DFT results

TASK on r2SCAN geometries gives 3C-SiC (F-43m) with Sn on 3.12% of the C sites (1.5×10²¹ cm⁻³) (periodic array of neutral dopants, at the undoped r2SCAN lattice, no spin-orbit coupling) (remark: not checked against measurements) an electron–dopant scattering potential (rms matrix element × cell volume) for states 1.44 Å⁻¹ apart and 0.00 eV from the band edge of 110 eV Å³.
HSE06 on r2SCAN geometries gives SiC (polytype 3C, space group F-43m, dopant Te, C-site dopant occupancy 3.12%, concentration 1.5×10²¹ cm⁻³) (without spin-orbit coupling, periodic arrangement of neutral dopant atoms, undoped bulk r2SCAN cell dimensions) (remark: not checked against measurements) an electron–dopant scattering potential (rms matrix element × cell volume) for states 1.44 Å⁻¹ apart and 0.00 eV from the band edge of 200 eV Å³.
LAK on r2SCAN geometries gives GaAs (F-43m) with a substitutional bismuth concentration of 1.4×10²¹ cm⁻³ (6.25% of the arsenic sublattice) (without spin-orbit coupling, periodic arrangement of neutral dopant atoms, undoped bulk r2SCAN cell dimensions) (remark: not checked against measurements) an electron–dopant scattering potential (rms matrix element × cell volume) for states 1.11 Å⁻¹ apart and 0.41 eV from the band edge of 20 eV Å³.
LAK on r2SCAN geometries gives Ge-doped ZnO (P63mc, 1.39% of Zn sites substituted, 5.9×10²⁰ cm⁻³) (without spin-orbit coupling, periodic arrangement of neutral dopant atoms, undoped bulk r2SCAN cell dimensions) (remark: not checked against measurements) an electron–dopant scattering potential (rms matrix element × cell volume) for states 0.40 Å⁻¹ apart and 0.54 eV from the band edge of 180 eV Å³.
r²SCAN predicts that 4H-SiC (P63mc) doped with nitrogen to 1.3×10²¹ cm⁻³ (2.78% of the carbon sites) (periodically repeated neutral dopants, h site coordinated by 4 Si, r2SCAN lattice constants of the pristine host, site symmetry 3m, no SOC) (remark: not checked against measurements; another form is close in energy, and other methods may prefer it) has an electron–dopant scattering potential (rms matrix element × cell volume) for states 0.79 Å⁻¹ apart and 0.40 eV from the band edge of 15 eV Å³.
TASK on r2SCAN geometries predicts that R3m InGaZnO4 with 11.1% of the Ga atoms replaced by Ge (1.4×10²¹ cm⁻³) (crystal with separate Ga and Zn layers, neutral dopants in a periodic supercell, undoped r2SCAN lattice parameters, without SOC) (remark: not checked against measurements) has an electron–dopant scattering potential (rms matrix element × cell volume) for states 0.73 Å⁻¹ apart and 1.51 eV from the band edge of 67 eV Å³.
TASK on r2SCAN geometries gives InAs (F-43m) with Si on 1.56% of the In sites (2.8×10²⁰ cm⁻³) (periodic array of neutral dopants, at the undoped r2SCAN+rVV10 lattice, no spin-orbit coupling) (remark: not checked against measurements) an electron–dopant scattering potential (rms matrix element × cell volume) for states 0.45 Å⁻¹ apart and 1.25 eV from the band edge of 200 eV Å³.
HSE06 on r2SCAN geometries predicts that substitutional Si_(1−x)Te_x (Fd-3m, x = 3.12%, [Te] = 1.5×10²¹ cm⁻³) (without spin-orbit coupling, periodic arrangement of neutral dopant atoms, undoped bulk r2SCAN cell dimensions) (remark: not checked against measurements) has an electron–dopant scattering potential (rms matrix element × cell volume) for states 1.15 Å⁻¹ apart and 0.13 eV from the band edge of 84 eV Å³.
TASK on r2SCAN geometries predicts that In2O3 (Ia-3) with F on 2.08% of the O sites (9.5×10²⁰ cm⁻³) (periodic array of neutral dopants, at the undoped r2SCAN lattice, no spin-orbit coupling) (remark: not checked against measurements) has an electron–dopant scattering potential (rms matrix element × cell volume) for states 0.62 Å⁻¹ apart and 1.21 eV from the band edge of 26 eV Å³.
TASK on r2SCAN geometries predicts that beta-Ga2O3 (C2/m) containing 1.6×10²¹ chlorine atoms per cubic centimeter in place of 2.78% of its oxygen atoms (neutral dopants periodically arranged on Cs sites adjoining 3 Ga (including 1 tetrahedral), undoped lattice constants from r2SCAN, SOC omitted) (remark: not checked against measurements) has an electron–dopant scattering potential (rms matrix element × cell volume) for states 0.67 Å⁻¹ apart and 1.21 eV from the band edge of 36 eV Å³.
LAK on r2SCAN geometries gives ZnO (P63mc) with Al on 2.78% of the Zn sites (1.2×10²¹ cm⁻³) (periodic array of neutral dopants, at the undoped r2SCAN lattice, no spin-orbit coupling) (remark: not checked against measurements) an electron–dopant scattering potential (rms matrix element × cell volume) for states 0.60 Å⁻¹ apart and 1.05 eV from the band edge of 15 eV Å³.
TASK on r2SCAN geometries gives InGaZnO4 (R3m) with [Al_Ga] = 7.7×10²⁰ cm⁻³ (6.25% of all Ga sites) (crystal with separate Ga and Zn layers, neutral dopants in a periodic supercell, undoped r2SCAN lattice parameters, without SOC) (remark: not checked against measurements) an electron–dopant scattering potential (rms matrix element × cell volume) for states 0.60 Å⁻¹ apart and 1.09 eV from the band edge of 41 eV Å³.